First-principles data

compound, functional, remark, adsorption energy (negative if bound) [eV], "formation energy (against Al(s), CH4(g), HF(g) and H2(g)) [eV]"
Al(C2H5)F2(ads) on Ni2Al3(10-11) with Al termination, r2SCAN+rVV10//rev-vdW-DF2, the same calculation in rev-vdW-DF2 missed its lab check, -2.61, -3.73